- orthorhombic Ag3Au5 [No. 38]: DFT-PBEsol (remark: without LO-TO splitting) highest-frequency Γ mode without LO–TO splitting 171 cm^-1
- CaC2-III [C2/m]: vdW-DF3-opt1 wavenumber of the lowest-lying optical phonon at the Brillouin zone centre (negative if imaginary) 94.34 cm^-1
- monoclinic Ti2Au3 [No. 12]: DFT-PBEsol average volume per atom 16 Å3/atom
- NbWSiC3 [P3m1]: DFT-HSE06 average volume per atom 12 Å3/atom
- tetragonal InSc2Zr [No. 123]: HSE12s+SOC DOS near EF (about ±0.2 eV) 0.729 states/eV per atom, mean magnitude of the group velocity on the Fermi surface 3.759 10⁵ m/s
- trigonal CdHgSe2 [No. 156]: SOGGA11 (remark: without LO-TO splitting) highest-frequency Γ mode without LO–TO splitting 167 cm^-1
- monoclinic CsRbK2Cd4As4 [No. 12], +2.4% [001] uniaxial strain, lateral dimensions fixed: r2SCAN+D4 (remark: doubtful: the gap is so narrow that the bands may be crossed or inverted) computed VBM–CBM gap 0.0 eV
- orthorhombic BaSrO4 [No. 65], +1% (100) biaxial strain, out-of-plane dimension fixed: BEEF-vdW computed Eg (direct) 3.011 eV
- InAl2AsSb2 [P3m1]: RPA@r2SCAN formation energy -0.3 eV atom⁻¹
- orthorhombic ScAlN2 [No. 59]: TASK computed Eg (direct) 1.715 eV
- orthorhombic Mo2TiSi3 [No. 38], +0.75% uniaxial deformation along [010]: rev-vdW-DF2 DOS near EF (about ±0.2 eV) 0.171 states/eV per atom, elastic strain energy 0.757 meV atom⁻¹, applied uniaxial stress (σ > 0 for tension) 2.224 GPa
- tetragonal Rb2KTcO4 [No. 82], P = 10 GPa: DFT-r2SCAN lattice constant a 6.221 Å, lattice parameter c 6.768 Å, D_calc 4.715 g/cm^3, average nearest-neighbor distance 2.100 Å, smallest first-neighbour distance of rubidium 2.611 Å, longest Rb bond length in the first coordination shell 2.728 Å
- monoclinic Sr3CaSb8 [No. 8]: DFT-r2SCAN polycrystalline transverse sound velocity 1.906 km s⁻¹, θD^el 198.9 K
- orthorhombic HfTaNiSi3 [No. 38]: DFT (LDA) DOS near EF (about ±0.2 eV) 0.478 states/eV per atom
- triclinic PdSe2Br6 [No. 2], P = 4 GPa: r2SCAN+D3(BJ) longest Pd bond length in the first coordination shell 2.450 Å, (V − V0)/V0 -16.76 %
- L10 CoPt, -2% uniaxial deformation along [001]: PBEsol+DMFT largest screened d-shell local moment in the paramagnetic phase 1.354 μB, largest equal-time local magnetic moment of any d shell 1.828 μB, quasi-particle mass in units of the bare band mass 3.111
- tetragonal Y3Sc2Ga2N7 [No. 139]: DFT-r2SCAN electron effective mass m* 0.25 m0
- monoclinic Pd3PtPb4 [No. 6], using the Pd3PtSn4 cell parameters: DFT-r2SCAN (remark: without LO-TO splitting) highest-frequency Γ mode without LO–TO splitting 174 cm^-1
- trigonal CaSWO6 [No. 143]: DFT-HSE06 formation energy -2.0 eV atom⁻¹
- LaIrGa3 [I4mm]: DFT-HSE06 wavenumber of the lowest-lying optical phonon at the Brillouin zone centre (negative if imaginary) 60.26 cm^-1
- tetragonal Ti3VIn2 [No. 123], P = 10 GPa: HISS+SOC average volume per atom 16 Å3/atom
- orthorhombic SrGa2O4 [No. 62], using the SrAl2O4 cell parameters: DFT-HSE06 average nearest-neighbor distance 2.011 Å, mean Ga-site bond distance (CN = 6) 1.980 Å
- orthorhombic In3BP4 [No. 25]: DFT-PBEsol wavenumber of the lowest-lying optical phonon at the Brillouin zone centre (negative if imaginary) 55.14 cm^-1
- rhombohedral La2AsTe [No. 166], biaxial ε∥ = +0.5%, (11-20) plane: DFT-PBEsol (remark: without LO-TO splitting) highest-frequency Γ mode without LO–TO splitting 173 cm^-1